Calculated properties

Within DFT-r2SCAN, Cs1 N2 (I4/mmm) is found to have a frequency of the lowest Γ-point optical mode (negative values denote imaginary frequencies) of 156.0 cm-1.
Within CHGNet 0.3.0 (machine-learned potential), Li2 Nb1 O6 V1 (R-3) is found to have a frequency of the lowest Γ-point optical mode (negative values denote imaginary frequencies) of -230.2 cm-1.